## caesium hexachloroantimonate in R3̄, No. 148, (0001) in-plane biaxial strain of +2.4%, no out-of-plane cell relaxation
r2SCAN meta-GGA results
remark: without LO-TO splitting
highest Γ-point phonon frequency: 321 cm^-1

## NaMgTlF4 in I4mm
SevenNet-l3i5 (machine-learned potential) results
remark: without LO-TO splitting
highest Γ-point phonon frequency: 478 cm^-1